DFT results

r²SCAN+rVV10 predicts that the band of the bend of OH bonded to Si (one mode per cell) at the reacting site after the step O-HfCl3* + MeOH → O-HfCl2(OMe)* + HCl (earlier: HfCl4 binds at O-H and loses Cl as HCl) on α-cristobalite SiO2(101) with 4.9 single silanols per nm² (1.6 nm² cell) (remark: such values missed their lab check in r2SCAN+rVV10; the product may have lower forms) has a harmonic frequency of 1042 cm^-1 and a harmonic frequency of the deuterated isotopologue (D replacing H) of 782 cm^-1.